With a mean-field microkinetic model on RPBE//rev-vdW-DF2 (worse than guessing on published processes), we obtain for thermal ALD of Ir on Ir(100) from Ir(acac)(CO)2, then O3 (doses: 10 Pa for 2 s then 100 Pa for 10 s, with 5 s purges, acac: acetylacetonate) (remark: this model missed its lab check; the model has no sink for the precursor's carbon, so any that stays limits growth; etching; that may be false, as this functional puts deposition too far uphill; etching may be this functional's error) a net GPC (Ir, 100 °C) of -1500 atoms/nm², a net GPC (Ir, 200 °C) of -1.5e+07 atoms/nm², a net GPC (Ir, 300 °C) of -1.2e+07 atoms/nm² and a net GPC (Ir, 400 °C) of -1e+07 atoms/nm².